DFT results

* adsorbate-free TiN(100) paired with non-crystalline SiO2 bearing 4.1 OH per square nanometre, initial uptake of MoCl5 after the inhibitor 1,3-dimethylimidazol-2-ylidene (100 Pa; a layer with a one-molecule gap in each cell wherever it stays), precursor partial pressure 10 Pa: transition-state theory on optB88-vdW//r2SCAN+rVV10 (no better than guessing on published processes) (remark: r2SCAN+rVV10 missed its lab check on sticking probabilities; first steps on ideal surfaces, not a film's selectivity; one patch of a glass that a learned potential made; the slab has a lower form; this approach missed its lab check on selectivity; uptake on SiO2 may be too low; uptake on TiN(100) may be too high) log10 of the uptake rate on TiN(100) over that on SiO2 (250 °C) 0.0, log10 of the uptake rate on TiN(100) over that on SiO2 (400 °C) 0.4, log10 of the uptake rate on TiN(100) over that on SiO2 (550 °C) 1.0